Simulation summary

At the r²SCAN0 level, NaTaO2 in P63/mmc, no. 194 shows a V/N of 11 A^3/atom.